First-principles data

Formula & Case & Theory & Remark & Result \\
\hline
Ga vacancy near the interface of Al2O3 on GaN(0001) & GaN (0001) Ga-face against Al$_{2}$O$_{3}$, interface 1, 0.8 Å into GaN, site bonded to 3 N + 1 O & HISS & one site in one model; includes a wider rearrangement of the stack; not converged with the cell's size; a broken-symmetry spin state; the same calculation in HSE06 missed its lab check & effective correlation energy U_eff at charge state -1 0.49 eV \\
clean Mo(110) surface & reaction MoO2Cl2 → MoO2Cl* + Cl* at a full inhibitor layer of acetylacetone (enol) (bound by Hacac → C5H7O2* + ½ H2; 3.3 per nm²), in-plane cell area 1.54 nm², pressure of the gas 10 Pa & transition-state theory on rev-vdW-DF2//r²SCAN+rVV10 & not checked against measurements; an unconfirmed saddle; the adsorbed precursor is ionized, so this holds only at about one per cell; the product can fall back, so it assumes a further step that takes 1 s; with estimated vibrations & log10 of net reaction events per site per second at 250 °C, disregarding competing reactions -20.7; log10 of net reaction events per site per second at 400 °C, disregarding competing reactions -19.3; log10 of net reaction events per site per second at 550 °C, disregarding competing reactions -18.3 \\